Computed values

m-HfO₂ (111) slab in vacuum (P21/c, 5 cation layers), NH groups replacing surface oxygen one for one, 2 per 49 Å² on each face
functional: r2SCAN on r2SCAN+rVV10 geometries
remark: not checked against measurements; sensitive to the arrangement of H
absolute vacuum-level difference between the two surfaces: 0.00 eV

free-standing (110) slab of polar orthorhombic (Pca21) ZrO₂ with 8 cation layers, polar axis: c, adsorbed NH₃: 3 per face, cell area: 37 Å²
functional: LDA on r2SCAN+rVV10 geometries
remark: not checked against measurements; some molecules are loosely bound and turn easily; sensitive to the arrangement of H
absolute vacuum-level difference between the two surfaces: 0.01 eV

a free-standing (101) film of 6 cation layers cut from tetragonal (P42/nmc) Hf0.5Zr0.5O2, indexed on a 3.6 × 3.6 × 5.2 Å cell, Hf and Zr in alternate planes, with 2 H2O taken up on each face per 45 Å² cell
functional: PBEsol on r2SCAN+rVV10 geometries
remark: not checked against measurements; sensitive to the arrangement of H
absolute vacuum-level difference between the two surfaces: 0.16 eV